DFT results

Task: estimate the MACE-MPA-0 (machine-learned potential) result for AgRu7 (space group Fm-3m).
Answer: bulk modulus 278 GPa

Q: What does MACE-MPA-0 (machine-learned potential) give for Sr2Au2Bi (space group Cmmm)?
A: The bulk modulus is 36 GPa.

Q: What does MACE-MPA-0 (machine-learned potential) give for YAuAg (space group I4mm, #107)?
A: The bulk modulus is 85 GPa.

Q: What does HSE06 give for TiGeO4 (space group I-4m2, #119)?
A: The bulk modulus is 211 GPa.

Q: What does PBEsol give for CsK5P2 (space group P3m1, #156)?
A: The bulk modulus is 15 GPa.

Q: What does PET-OMat-S (machine-learned potential) give for CdHg2Zn2Se5 (space group R3m, #160)?
A: The bulk modulus is 46 GPa.

Q: What does vdW-DF-cx give for PoSbBr (space group P3m1, #156)?
A: The bulk modulus is 36 GPa.

Q: What does PBEsol give for MgTlO6I (space group P312, #149)?
A: The bulk modulus is 122 GPa.

Q: What does r2SCAN give for Au3Cu (space group I4/mmm, #139)?
A: The bulk modulus is 155 GPa.

Q: What does MACE-MPA-0 (machine-learned potential) give for CrCo3 (space group Pm-3m, #221)?
A: The bulk modulus is 198 GPa.

Task: estimate the PET-OMat-S (machine-learned potential) result for Au3AgSn3 (space group Cm).
Answer: bulk modulus 72 GPa

Task: estimate the PET-OMAD-S+D3(BJ) (machine-learned potential) result for In2GaAlSb4 (space group R3m, #160).
Answer: bulk modulus 49 GPa